{"formula": "Er-substituted wurtzite GaN (50% cation-site substitution)", "case": "stress-free, one quasi-random Ga24Er24N48 cell", "xc": "GGA-PBEsol", "remark": "not checked against measurements", "cell parameter a [angstrom]": 3.518, "c-axis lattice parameter [angstrom]": 5.230}
{"formula": "orthorhombic Ca5Ir", "sg": "Pnma", "case": "axes c < a < b", "xc": "r²SCAN", "unit-cell edge length a [angstrom]": 7.628, "length of lattice vector b [angstrom]": 15.745, "c-axis lattice parameter [angstrom]": 6.797}
{"formula": "polar orthorhombic (Pca21) HfO2 with Si on 3.12% of the cation sites and Sn on 3.12% of the cation sites", "case": "stress-free, one quasi-random Hf30SiSnO64 cell", "xc": "GGA-PBEsol", "remark": "not checked against measurements", "cell parameter a [angstrom]": 5.247, "unit-cell dimension along the b axis [angstrom]": 5.002, "c-axis lattice parameter [angstrom]": 5.032}
{"formula": "polar orthorhombic (Pca21) ZrO2 with Al on 6.25% of the cation sites and W on 3.12% of the cation sites", "case": "stress-free, one quasi-random Zr29Al2WO64 cell", "xc": "GGA-PBEsol", "remark": "not checked against measurements", "cell parameter a [angstrom]": 5.279, "unit-cell dimension along the b axis [angstrom]": 5.021, "c-axis lattice parameter [angstrom]": 5.056}
{"formula": "Mg-doped layered hexagonal ZnO (25% of cation sites, layers held flat)", "case": "stress-free, one quasi-random Zn36Mg12O48 cell", "xc": "r²SCAN+rVV10", "remark": "not checked against measurements", "cell parameter a [angstrom]": 3.434, "c-axis lattice parameter [angstrom]": 4.359}
{"formula": "half-Heusler NiZnSb", "xc": "RPBE", "unit-cell edge length a [angstrom]": 6.016}
{"formula": "orthorhombic Pca2_1 ZrO2:La (6.25% of cation sites) with compensating vacancies on 1.56% and additional uncompensated vacancies on 1.56% of the O sites", "case": "stress-free, one quasi-random Zr30La2O62 cell", "xc": "LDA", "remark": "not checked against measurements", "cell parameter a [angstrom]": 5.232, "unit-cell dimension along the b axis [angstrom]": 5.034, "c-axis lattice parameter [angstrom]": 5.069}
{"formula": "Gd-doped layered hexagonal Al0.67Sc0.33N (8.33% of cation sites, layers held flat)", "case": "stress-free, one quasi-random Al28Sc16Gd4N48 cell", "xc": "GGA-PBEsol", "remark": "not checked against measurements", "cell parameter a [angstrom]": 3.494, "c-axis lattice parameter [angstrom]": 4.378}
{"formula": "GaN:Mg,Si (25 and 25 cat%, respectively), layered hexagonal structure with the layers fixed flat", "case": "stress-free, one quasi-random Ga24Mg12Si12N48 cell", "xc": "LDA", "remark": "not checked against measurements", "cell parameter a [angstrom]": 3.298, "c-axis lattice parameter [angstrom]": 4.387}
{"formula": "Ga-substituted Al0.67Sc0.33N in the zinc blende structure, with a Ga cation site fraction of 50%", "case": "stress-free, one quasi-random Ga24Sc16Al8N48 cell", "xc": "GGA-PBEsol", "cell parameter a [angstrom]": 4.593}
{"formula": "wurtzite GaN with Ca on 16.7% of the cation sites and Ti on 16.7% of the cation sites", "case": "stress-free, one quasi-random Ga32Ca8Ti8N48 cell", "xc": "HSE06", "remark": "not checked against measurements", "cell parameter a [angstrom]": 3.305, "c-axis lattice parameter [angstrom]": 5.254}
{"formula": "wurtzite-structure AlN with an overall cation-site B fraction of 16.7% and the dopants filling adjacent cation layers along c in turn", "case": "stress-free, Al40B8N48 cell", "xc": "GGA-PBEsol", "remark": "not checked against measurements", "cell parameter a [angstrom]": 3.085, "c-axis lattice parameter [angstrom]": 4.829}